DFT results

aluminium (Al) (No. 225), random distribution of Ge on the Al sublattice, 25.0 per 100 lattice sites, atoms at rest, averaged over directions | LDA + Kubo-Greenwood on PBEsol geometries | residual resistivity: 11.4 μΩ cm | residual resistivity per defect concentration: 0.46 μΩ cm per % of sites
cobalt monoaluminide (CoAl) (No. 221), random vacancies on the Al sublattice, 11.8 per 100 lattice sites, or 24% of the Al sites, begun with parallel moments, atoms at rest, averaged over directions, two spin channels in parallel | r²SCAN + Kubo-Greenwood on PBEsol geometries (remark: spin mixing could raise it; some moments ended antiparallel, which may not be the lowest order; not fully relaxed; this functional tends to overestimate metals' moments) | residual resistivity: 107 μΩ cm | residual resistivity per defect concentration: 9.1 μΩ cm per % of sites
cobalt monosilicide (CoSi) (No. 198), N atoms dispersed at random in the lattice interstices, 3.1 per 100 lattice sites, begun with parallel moments, atoms at rest, averaged over directions, two spin channels in parallel | PBEsol + Kubo-Greenwood (remark: not checked against measurements; spin mixing could raise it; unreliable and perhaps mostly an artifact, as the method gives even the perfect crystal a sizable resistivity; the host has few or slow carriers, so it may be off severalfold) | residual resistivity: 383 μΩ cm | residual resistivity per defect concentration: 120 μΩ cm per % of sites
elemental tantalum (Ta) (No. 229), random distribution of Ni on the Ta sublattice, 3.0 per 100 lattice sites, atoms at rest, averaged over directions | PBEsol + Kubo-Greenwood | residual resistivity: 11.3 μΩ cm | residual resistivity per defect concentration: 3.8 μΩ cm per % of sites
wolfram (W) (No. 229), random distribution of Ga on the W sublattice, 12.0 per 100 lattice sites, atoms at rest, averaged over directions | r²SCAN + Kubo-Greenwood on PBEsol geometries (remark: spin-orbit coupling, which is left out, would probably raise it) | residual resistivity: 132 μΩ cm | residual resistivity per defect concentration: 11 μΩ cm per % of sites
nickel monosilicide (NiSi) (No. 62), random distribution of Hf on the Si sublattice, 12.0 per 100 lattice sites, or 24% of the Si sites, atoms at rest, averaged over directions | PBEsol + Kubo-Greenwood (remark: the lattice partly rebuilt itself on relaxing; a cell changed shape, which a film might not allow; not fully relaxed) | residual resistivity: 201 μΩ cm | residual resistivity per defect concentration: 17 μΩ cm per % of sites
platinum dialuminide (PtAl2) (No. 225), random distribution of Pt on the Al sublattice, 5.8 per 100 lattice sites, or 9% of the Al sites, atoms at rest, averaged over directions | PBEsol + Kubo-Greenwood (remark: spin-orbit coupling, which is left out, would probably raise it) | residual resistivity: 30.3 μΩ cm | residual resistivity per defect concentration: 5.2 μΩ cm per % of sites
titanium trialuminide (Al3Ti) (No. 139), site-exchange disorder, D022 structure, long-range order parameter 0.50, where 1 is ordered and 0 random, begun with parallel moments, atoms at rest, averaged over directions, two spin channels in parallel | PBEsol + Kubo-Greenwood (remark: not checked against measurements; spin mixing could raise it; a cell changed shape, which a film might not allow; relaxed without spin) | residual resistivity: 145 μΩ cm
tungsten monocarbide (WC) (No. 187), random distribution of F on the C sublattice, 11.8 per 100 lattice sites, or 24% of the C sites, atoms at rest, averaged over directions | LDA + Kubo-Greenwood on PBEsol geometries (remark: many defects may have changed form on relaxing) | residual resistivity: 254 μΩ cm | residual resistivity per defect concentration: 22 μΩ cm per % of sites
molybdenum (Mo) (No. 229), random distribution of W on the Mo sublattice, 12.0 per 100 lattice sites, atoms at rest, averaged over directions | r²SCAN + Kubo-Greenwood on PBEsol geometries (remark: the extrapolation to zero broadening is over 20% unsure; spin-orbit coupling, which is left out, would probably raise it) | residual resistivity: 0.71 μΩ cm | residual resistivity per defect concentration: 0.059 μΩ cm per % of sites
Ni2Al3 intermetallic (No. 164), O atoms dispersed at random in the lattice interstices, 3.0 per 100 lattice sites, begun near sites of Ni, with those atoms pushed between the sites instead, atoms at rest, averaged over directions | r²SCAN + Kubo-Greenwood on PBEsol geometries (remark: not checked against measurements; not fully relaxed) | residual resistivity: 72.4 μΩ cm | residual resistivity per defect concentration: 24 μΩ cm per % of sites
amorphous Ni3Al, melt-quenched, begun with parallel moments, atoms at rest, two spin channels in parallel | r²SCAN + Kubo-Greenwood on PBEsol geometries (remark: the same calculation in PBEsol missed its lab check on glasses; spin mixing could raise it; this functional tends to overestimate metals' moments; a learned potential made the glass) | residual resistivity: 73.3 μΩ cm
Al3Y intermetallic (No. 194), site-exchange disorder, long-range order parameter 0.75, where 1 is ordered and 0 random, atoms at rest, averaged over directions | LDA + Kubo-Greenwood on PBEsol geometries (remark: not checked against measurements; the lattice partly rebuilt itself on relaxing) | residual resistivity: 103 μΩ cm
trichromium silicide (Cr3Si) (No. 223), random vacancies on the Cr sublattice, 6.2 per 100 lattice sites, or 8% of the Cr sites, begun with parallel moments, atoms at rest, averaged over directions, two spin channels in parallel | r²SCAN + Kubo-Greenwood on PBEsol geometries (remark: spin mixing could raise it; from only one cell; some moments ended antiparallel, which may not be the lowest order; this functional tends to overestimate metals' moments) | residual resistivity: 116 μΩ cm | residual resistivity per defect concentration: 19 μΩ cm per % of sites
RuAl (Pm-3m), randomly placed Ti atoms on Al sites, 11.8 per 100 lattice sites, or 24% of the Al sites, atoms at rest, averaged over directions | r²SCAN + Kubo-Greenwood on PBEsol geometries | residual resistivity: 33.9 μΩ cm | residual resistivity per defect concentration: 2.9 μΩ cm per % of sites
Cu (Fm-3m), randomly placed Nb atoms on Cu sites, 12.0 per 100 lattice sites, atoms at rest, averaged over directions | PBEsol + Kubo-Greenwood | residual resistivity: 124 μΩ cm | residual resistivity per defect concentration: 10 μΩ cm per % of sites
amorphous phase of Ru72Si18N10, melt-quenched, atoms at rest | PBEsol + Kubo-Greenwood (remark: the same calculation in r2SCAN missed its lab check on glasses; quenched so fast that a real film may be bonded otherwise; a learned potential made the glass) | residual resistivity: 135 μΩ cm
copper dialuminide (CuAl2) (No. 140), random distribution of Ar on the Al sublattice, 2.9 per 100 lattice sites, or 4% of the Al sites, atoms at rest, averaged over directions | LDA + Kubo-Greenwood on PBEsol geometries (remark: many defects may have changed form on relaxing) | residual resistivity: 27.3 μΩ cm | residual resistivity per defect concentration: 9.6 μΩ cm per % of sites
yttrium monosilicide (YSi) (No. 63), random distribution of Si on the Y sublattice, 6.2 per 100 lattice sites, or 12% of the Y sites, atoms at rest, averaged over directions | r²SCAN + Kubo-Greenwood on PBEsol geometries (remark: many defects may have changed form on relaxing) | residual resistivity: 148 μΩ cm | residual resistivity per defect concentration: 24 μΩ cm per % of sites
cobalt disilicide (CoSi2) (No. 225), site-exchange disorder, long-range order parameter 0.89, where 1 is ordered and 0 random, begun with parallel moments, atoms at rest, averaged over directions, two spin channels in parallel | LDA + Kubo-Greenwood on PBEsol geometries (remark: not checked against measurements; spin mixing could raise it) | residual resistivity: 92.3 μΩ cm
titanium disilicide (TiSi2) (No. 70), random distribution of Cl on the Si sublattice, 11.9 per 100 lattice sites, or 18% of the Si sites, atoms at rest, averaged over directions | r²SCAN + Kubo-Greenwood on PBEsol geometries | residual resistivity: 174 μΩ cm | residual resistivity per defect concentration: 15 μΩ cm per % of sites
metallic rhodium (Rh) (No. 225), random distribution of F on the Rh sublattice, 12.0 per 100 lattice sites, atoms at rest, averaged over directions | PBEsol + Kubo-Greenwood (remark: the lattice partly rebuilt itself on relaxing) | residual resistivity: 42.3 μΩ cm | residual resistivity per defect concentration: 3.5 μΩ cm per % of sites
rhodium aluminide (RhAl) (No. 221), random distribution of Mg on the Al sublattice, 11.8 per 100 lattice sites, or 24% of the Al sites, atoms at rest, averaged over directions | LDA + Kubo-Greenwood on PBEsol geometries (remark: over 15% unsure, as the sampled cells differ; the extrapolation to zero broadening is over 20% unsure) | residual resistivity: 5.8 μΩ cm | residual resistivity per defect concentration: 0.49 μΩ cm per % of sites
titanium(III) nitride (TiN) (No. 225), random distribution of W on the Ti sublattice, 12.0 per 100 lattice sites, or 24% of the Ti sites, atoms at rest, averaged over directions | r²SCAN + Kubo-Greenwood on PBEsol geometries | residual resistivity: 64.1 μΩ cm | residual resistivity per defect concentration: 5.3 μΩ cm per % of sites